Simulation summary

Task: estimate the transition-state theory on optB88-vdW//r²SCAN+rVV10 result for tetrakis(dimethylamido)hafnium adsorbed on a full inhibitor layer of butanal (bound by butanal → C4H7O* + ½ H2; 5.9 per nm²) on bare Mo(110) slab (at a gas pressure of 10 Pa, in a 1.54 nm² simulation cell) (remark: not checked against measurements; with estimated vibrations).
Answer: log10 of the equilibrium site occupancy (fraction of sites) by the intact molecule at 250 °C, neglecting reactions -8.6

Task: estimate the transition-state theory on optB88-vdW//r²SCAN+rVV10 result for pentanenitrile adsorbed on bare Ru(0001) slab (at a gas pressure of 10 Pa, in a 1.01 nm² simulation cell) (remark: not checked against measurements).
Answer: log10 of the equilibrium site occupancy (fraction of sites) by the intact molecule at 250 °C, neglecting reactions 0.0

Q: What does transition-state theory on optB88-vdW//r²SCAN+rVV10 give for tricarbonyl(trimethylenemethane)ruthenium adsorbed on a full inhibitor layer of trimethoxy(propyl)silane (bound by Si(nPr)(OMe)3 → SiC6H15O3* + ½ H2; 1.8 per nm²) on bare Pt(111) slab (at a gas pressure of 10 Pa, in a 1.67 nm² simulation cell) (remark: not checked against measurements; with estimated vibrations)?
A: The log10 of the equilibrium site occupancy (fraction of sites) by the intact molecule at 250 °C, neglecting reactions is -7.6.

Q: What does transition-state theory on ωB97M-V//r²SCAN+rVV10 give for hexafluoroacetylacetone (enol) adsorbed on amorphous SiO2 with 4.1 OH per nm² (1.45 nm² cell, gas at 10 Pa) (remark: not checked against measurements; one patch of a glass that a learned potential made; the slab has a lower form)?
A: The log10 of the equilibrium site occupancy (fraction of sites) by the intact molecule at 250 °C, neglecting reactions is -6.4.

Task: estimate the transition-state theory on r²SCAN+rVV10 result for H2 adsorbed on a full inhibitor layer of pyridine (bound by pyridine → C5H4N* + ½ H2; 4.5 per nm²) on clean TiN(100) (at a gas pressure of 10 Pa, in a 1.78 nm² simulation cell) (remark: this method missed its lab check on layers' densities and losses).
Answer: log10 of the equilibrium site occupancy (fraction of sites) by the intact molecule at 250 °C, neglecting reactions -8.9

Task: estimate the transition-state theory on optB88-vdW//r²SCAN+rVV10 result for bis(cyclopentadienyl)cobalt adsorbed on a full inhibitor layer of butanethiol (bound by BuSH → C4H9S* + ½ H2; 6.1 per nm²), less one molecule per cell, on bare Cu(111) slab (at a gas pressure of 10 Pa, in a 1.48 nm² simulation cell) (remark: not checked against measurements; with estimated vibrations).
Answer: log10 of the equilibrium site occupancy (fraction of sites) by the intact molecule at 250 °C, neglecting reactions -6.6

Task: estimate the transition-state theory on HSE06-D3(BJ)//r²SCAN+rVV10 result for (cyclopentadienyl)tris(dimethylamido)hafnium adsorbed on a full inhibitor layer of ethanethiol (bound by EtSH + OH* → C2H5S* + H2O; 3.3 per nm²) on amorphous HfO2 with 6.7 OH per nm² (1.19 nm² cell, gas at 10 Pa) (remark: not checked against measurements; one patch of a glass that a learned potential made; with estimated vibrations).
Answer: log10 of the equilibrium site occupancy (fraction of sites) by the intact molecule at 250 °C, neglecting reactions -6.4

Task: estimate the transition-state theory on ωB97M-V//r²SCAN+rVV10 result for tricarbonyl(trimethylenemethane)ruthenium adsorbed on a full inhibitor layer of (dimethylamino)trimethylsilane (bound by SiMe3(NMe2) + H* → SiC3H9* + C2H7N; 3.9 per nm²) on amorphous Ta2O5 with 4.7 OH/nm² (at a gas pressure of 10 Pa, in a 1.27 nm² simulation cell) (remark: not checked against measurements; one patch of a glass that a learned potential made; the slab has a lower form; with estimated vibrations).
Answer: log10 of the equilibrium site occupancy (fraction of sites) by the intact molecule at 250 °C, neglecting reactions -8.5

Task: estimate the transition-state theory on HSE06-D3(BJ)//r²SCAN+rVV10 result for HfCl4 adsorbed on a full inhibitor layer of 2,2,6,6-tetramethyl-3,5-heptanedione (enol) (bound by Hthd + NH2* → C11H19O2* + NH3; 1.7 per nm²), less one molecule per cell, on amorphous Si3N4 with surface densities of 4.3 NH2 and 4.3 NH per nm² (at a gas pressure of 10 Pa, in a 1.16 nm² simulation cell) (remark: not checked against measurements; one patch of a glass that a learned potential made; the reference layer relaxed to a lower form; the slab has a lower form; with estimated vibrations).
Answer: log10 of the equilibrium site occupancy (fraction of sites) by the intact molecule at 250 °C, neglecting reactions 0.0

Q: What does transition-state theory on optB88-vdW//r²SCAN+rVV10 give for GeCl4 adsorbed on Ge(100)-(2×1) with two H per dimer, one on each dimer atom (at a gas pressure of 10 Pa, in a 1.28 nm² simulation cell) (remark: not checked against measurements)?
A: The log10 of the equilibrium site occupancy (fraction of sites) by the intact molecule at 250 °C, neglecting reactions is -8.2.

Task: estimate the transition-state theory on rev-vdW-DF2//r²SCAN+rVV10 result for 1,2-ethanedithiol adsorbed on amorphous Al2O3 with 7.2 OH/nm² (at a gas pressure of 10 Pa, in a 1.11 nm² simulation cell) (remark: not checked against measurements; one patch of a glass that a learned potential made; the slab has a lower form).
Answer: log10 of the equilibrium site occupancy (fraction of sites) by the intact molecule at 250 °C, neglecting reactions -5.2

Q: What does transition-state theory on rev-vdW-DF2//r²SCAN+rVV10 give for PCl3 adsorbed on bare Si(100) slab with buckled Si–Si dimers in p(2×2) periodicity (at a gas pressure of 10 Pa, in a 1.18 nm² simulation cell) (remark: this method missed its lab check on desorption)?
A: The log10 of the equilibrium site occupancy (fraction of sites) by the intact molecule at 250 °C, neglecting reactions is -4.8.

Task: estimate the transition-state theory on r²SCAN+rVV10 result for MoCl5 adsorbed on a full inhibitor layer of ethanol (bound by EtOH → C2H5O* + ½ H2; 6.7 per nm²) on bare W(110) (1.48 nm² cell, gas at 10 Pa) (remark: not checked against measurements; each molecule is taken to wait as the bound ion; the adsorbed precursor is ionized, so this holds only at about one per cell; with estimated vibrations).
Answer: log10 of the equilibrium site occupancy (fraction of sites) by the intact molecule at 400 °C, neglecting reactions 0.0

Task: estimate the transition-state theory on r²SCAN+rVV10 result for H2O adsorbed on a full inhibitor layer of acetic acid (bound by AcOH + OH* → C2H3O2* + H2O; 4.1 per nm²) on amorphous TiO2 with 4.1 OH/nm² (at a gas pressure of 10 Pa, in a 1.46 nm² simulation cell) (remark: this method missed its lab check on layers' densities and losses; includes a rearrangement of the surface; one patch of a glass that a learned potential made).
Answer: log10 of the equilibrium site occupancy (fraction of sites) by the intact molecule at 250 °C, neglecting reactions -6.2

Q: What does transition-state theory on HSE06-D3(BJ)//r²SCAN+rVV10 give for HfCl4 adsorbed on a full inhibitor layer of trimethoxy(propyl)silane (bound by Si(nPr)(OMe)3 + H* → SiC5H13O2* + CH4O; 2.3 per nm²) on hydroxylated m-ZrO2(-111) with 4.5 × 10¹⁴ bridging OH/cm² (at a gas pressure of 10 Pa, in a 1.33 nm² simulation cell) (remark: not checked against measurements; with estimated vibrations)?
A: The log10 of the equilibrium site occupancy (fraction of sites) by the intact molecule at 250 °C, neglecting reactions is -8.0.

Q: What does transition-state theory on rev-vdW-DF2//r²SCAN+rVV10 give for MoCl5 adsorbed on a full inhibitor layer of acetic acid (bound by AcOH → C2H3O2* + ½ H2; 6.8 per nm²), less one molecule per cell, on bare Co(0001) slab (at a gas pressure of 10 Pa, in a 1.47 nm² simulation cell) (remark: not checked against measurements; it binds more strongly between the inhibitors; the adsorbed precursor is ionized, so this holds only at about one per cell; with estimated vibrations)?
A: The log10 of the equilibrium site occupancy (fraction of sites) by the intact molecule at 400 °C, neglecting reactions is -2.8.